First-principles data

PBEsol (partly with r2SCAN force constants) + T-matrix and Boltzmann transport gives yttrium on the silicon site (Y_{Si}) in 3C-carborundum (charge -1, no free-carrier scattering, 1e20 defects/cm³) (remark: the same calculation in r2SCAN missed its lab check on dopants that give free carriers; the defect's scattering is probably a little low; may not be converged in the phonon mesh; from a small supercell, whose images affect the defect strongly) a lattice thermal conductivity κ_L at 300 K for a boundary mean free path of 20 nm of 29.6 W/(m·K), a lattice thermal conductivity κ_L at 300 K for a boundary mean free path of 100 nm of 63.5 W/(m·K) and a lattice thermal conductivity κ_L at 300 K for a boundary mean free path of 1000 nm of 98.1 W/(m·K).

r2SCAN + T-matrix and Boltzmann transport predicts that indium on the gallium site (In_{Ga}) in GaN (gallium mononitride) (neutral, 1e20 defects/cm³, averaged over directions) (remark: this method missed its lab check) has a lattice thermal conductivity κ_L at 300 K for a boundary mean free path of 20 nm of 18.1 W/(m·K), a lattice thermal conductivity κ_L at 300 K for a boundary mean free path of 100 nm of 43.0 W/(m·K) and a lattice thermal conductivity κ_L at 300 K for a boundary mean free path of 1000 nm of 85.9 W/(m·K).